Simulation summary

strained cells' levels (r2SCAN, without spin-orbit coupling) predicts that In1 O6 Ta1 Ti1 (No. 7) has a valence-band deformation potential of 1.6 eV.
strained cells' levels (r2SCAN, without spin-orbit coupling) gives Be4 S5 Zn1 (No. 8) (temperature: 300, bands: hse06, carriers: holes, doping: 19) a valence-band deformation potential of 3.4 eV.